Simulation summary

Compound	Space group	System	Theory	Remark	Result
CuAu-ordered Ga0.5Al0.5N	P-4m2, No. 115	at 5 GPa	PBEsol	-	computed band gap 2.95 eV
ordered Ta0.4Nb0.6	Fmmm, No. 69	-	LDA	-	volume 17.4 Å³/atom
InAg2BS4	I-4, No. 82	-	r²SCAN	-	formation energy -0.47 eV/atom
calcium selenate (CaSeO4)	I41/a, No. 88	-	PBEsol	-	bulk modulus 85 GPa
Ta2PdSi2	Immm	-	LDA	-	density of states within about 0.4 eV of the Fermi level 0.318 states/eV per atom
PtCoSi4	R-3m, No. 166	-	PET-OMat-S (machine-learned potential)	-	elastic constant C44 46.96 GPa; Poisson's ratio (Hill average) 0.368; longitudinal speed of sound in a polycrystal 5.684 km/s; transverse speed of sound in a polycrystal 2.600 km/s; elastic Debye temperature 358.1 K
Al4GaAs5	Imm2	-	GFN1-xTB (tight binding)	-	bulk modulus 65 GPa
NiCuAg2Hf8	I4/mmm, No. 139	-	vdW-DF-cx	-	computed band gap 0.00 eV
RuFeRb2O6	R3m, No. 160	-	PBEsol	doubtful: the cell and its end members may not have kept one structure	energy of mixing from RbRuO3 and RbFeO3 in the R-3m structure -24.95 meV/atom
LaInS3	Pnma	-	PET-OMat-S (machine-learned potential)	-	formation energy -1.36 eV/atom
AlGaAu3Sb5	R3m, No. 160	on the lattice of In3GaAlSb5	PET-OMAD-S (machine-learned potential)	without LO-TO splitting	highest zone-center phonon frequency 263 cm-1
Al2Zn4In	C2/m, No. 12	-	PET-OMAD-S (machine-learned potential)	doubtful	shear modulus (Hill average) 18.84 GPa; Young's modulus (Hill average) 51.78 GPa; Poisson's ratio (Hill average) 0.374; longitudinal speed of sound in a polycrystal 3.917 km/s; transverse speed of sound in a polycrystal 1.758 km/s; elastic Debye temperature 230.8 K